First-principles data

clean (110) surface of tungsten, reaction PhSH → S* + C6H5* + H* (in which further bonds part too; PhSH = benzenethiol), 1.13 nm² cell, gas at 10 Pa
functional: transition-state theory on optB88-vdW//r²SCAN+rVV10
remark: r2SCAN+rVV10 missed its lab check on sticking probabilities; a lower path may exist; other bonds change too; with estimated vibrations
log10 of the net rate per site in s⁻¹, ignoring competing reactions (150 °C): 4.4
log10 of the net rate per site in s⁻¹, ignoring competing reactions (250 °C): 4.3
log10 of the net rate per site in s⁻¹, ignoring competing reactions (350 °C): 4.3
log10 of the net rate per site in s⁻¹, ignoring competing reactions (450 °C): 4.3

methylated amorphous SiO2 (a model of SiOCH), with 2.8 Si-CH3 and 1.4 OH per nm², carrying the product of Ru(chd)(CO)3 → Ru(chd)(CO)2* + CO, reaction Ru(chd)(CO)2* + H2 → RuH(CO)2(chd·H)* (and then RuC8H10O2 leaves to the gas), 1.45 nm² cell, gas at 10 Pa
functional: transition-state theory on ωB97M-V//r²SCAN+rVV10
remark: not checked against measurements; an upper limit; one patch of a glass that a learned potential made; the slab may have a lower form
log10 of the net rate per site in s⁻¹, ignoring competing reactions (150 °C): -1.6
log10 of the net rate per site in s⁻¹, ignoring competing reactions (250 °C): -0.8
log10 of the net rate per site in s⁻¹, ignoring competing reactions (350 °C): -0.3
log10 of the net rate per site in s⁻¹, ignoring competing reactions (450 °C): 0.1

a-Si3N4 with 4.3 NH2/nm² and 4.3 NH/nm², reaction N-H* + Mo(NtBu)2(NMe2)2 → N-Mo(NtBu)2(NMe2)* + HNMe2 (Mo(NtBu)2(NMe2)2 = bis(tert-butylimido)bis(dimethylamido)molybdenum) at a full inhibitor layer of acetylacetone (enol) (bound by Hacac + NH2* → C5H7O2* + NH3; 3.4 per nm²), less one molecule per cell,, 1.16 nm² cell, gas at 10 Pa
functional: transition-state theory on rev-vdW-DF2//r²SCAN+rVV10
remark: not checked against measurements; crowded by its periodic images; from a constrained structure, not a true saddle; its edge-sharing tetrahedra may be unusually reactive; one patch of a glass that a learned potential made; the slab has a lower form; with estimated vibrations
log10 of the net rate per site in s⁻¹, ignoring competing reactions (150 °C): -37.0
log10 of the net rate per site in s⁻¹, ignoring competing reactions (250 °C): -30.9
log10 of the net rate per site in s⁻¹, ignoring competing reactions (350 °C): -26.8

clean (0001) surface of ruthenium, reaction CoCp(CO)2 → Co(C5H5)(CO)* + CO* (CoCp(CO)2 = dicarbonyl(cyclopentadienyl)cobalt) at a full inhibitor layer of (dimethylamino)trimethylsilane (bound by SiMe3(NMe2) → SiC5H14N* + ½ H2; 1.9 per nm²), 1.57 nm² cell, gas at 10 Pa
functional: transition-state theory on r²SCAN+rVV10
remark: not checked against measurements; from a constrained structure, not a true saddle; the inhibitors move aside, over an unknown barrier; the top may be a constrained point on the way into the layer; with estimated vibrations
log10 of the net rate per site in s⁻¹, ignoring competing reactions (150 °C): -5.7
log10 of the net rate per site in s⁻¹, ignoring competing reactions (250 °C): -4.9
log10 of the net rate per site in s⁻¹, ignoring competing reactions (350 °C): -4.2